bond-breaking step RuCl2(CO)3* → RuCl(CO)3* + chlorine adatom on ruthenium (0001) with a preadsorbed NH density of 7.9 nm⁻², A = 1.02 nm² by harmonic transition-state theory on RPBE//rev-vdW-DF2 (remark: the barrier may be too high, as the path starts above the reactants' lowest state; the layer rearranges into a higher form than its reference, and a lower one may exist; may be too fast, as any rise to the separated fragments isn't counted) → log10 of the unblocked reaction probability per gas-surface encounter at 300 °C (no blocking by the layer) -6.9
bond-breaking step NH3* → NH2* + hydrogen adatom on rhodium (111) with a preadsorbed PF3 density of 3.0 nm⁻², A = 1.01 nm² by harmonic transition-state theory on r2SCAN+rVV10//rev-vdW-DF2 (remark: the same calculation in rev-vdW-DF2 missed its lab check on clean surfaces' barriers; any barrier to entering the layer is left out; the slab's lower magnetic state isn't used) → log10 of the unblocked reaction probability per gas-surface encounter at 300 °C (no blocking by the layer) -3.0